Calculated properties

According to r2SCAN+rVV10, SbAsS₃ (space group Pnma) has an As–S nearest-neighbor distance of 2.26 angstrom and a Sb–S nearest-neighbor distance of 2.51 angstrom.
At the r2SCAN level, PtGeO₄ (space group P2/m) shows a Ge–O nearest-neighbor distance of 1.88 angstrom and a Pt–O nearest-neighbor distance of 1.99 angstrom.